DFT results

Compound	Space group	Theory	Result
BaH(OH)	P4/nmm	r²SCAN	mean Bader basin volume V_Bader of Ba 24.9 Å3; mean Bader basin volume V_Bader of O 17.2 Å3; mean Bader basin volume V_Bader of H 7.0 Å3
La4Ni3Rh	Pmm2	r²SCAN	mean Bader basin volume V_Bader of La 23.6 Å3; mean Bader basin volume V_Bader of Ni 21.4 Å3; mean Bader basin volume V_Bader of Rh 25.2 Å3
V4W2C3As3	C2/c	r²SCAN	mean Bader basin volume V_Bader of V 8.7 Å3; mean Bader basin volume V_Bader of W 12.8 Å3; mean Bader basin volume V_Bader of C 10.7 Å3; mean Bader basin volume V_Bader of As 18.5 Å3
δ-LaB3O6	-	r²SCAN	mean Bader basin volume V_Bader of La 17.9 Å3; mean Bader basin volume V_Bader of B 1.1 Å3; mean Bader basin volume V_Bader of O 11.6 Å3
C12H18Cl2N2O2	P-1	r2SCAN+rVV10	mean Bader basin volume V_Bader of C 10.2 Å3; mean Bader basin volume V_Bader of H 4.7 Å3; mean Bader basin volume V_Bader of O 20.5 Å3; mean Bader basin volume V_Bader of N 10.9 Å3; mean Bader basin volume V_Bader of Cl 33.5 Å3
Ba3AlSe4Cl	Pnma	r2SCAN+rVV10	mean Bader basin volume V_Bader of Ba 27.6 Å3; mean Bader basin volume V_Bader of Al 5.5 Å3; mean Bader basin volume V_Bader of Se 37.8 Å3; mean Bader basin volume V_Bader of Cl 33.7 Å3
CaLaPd8B2	P6/mmm	r²SCAN	mean Bader basin volume V_Bader of Ca 12.8 Å3; mean Bader basin volume V_Bader of La 22.0 Å3; mean Bader basin volume V_Bader of Pd 18.1 Å3; mean Bader basin volume V_Bader of B 7.2 Å3
Sr7Pd2Ag2	Imm2	r²SCAN	mean Bader basin volume V_Bader of Sr 25.5 Å3; mean Bader basin volume V_Bader of Pd 50.8 Å3; mean Bader basin volume V_Bader of Ag 51.6 Å3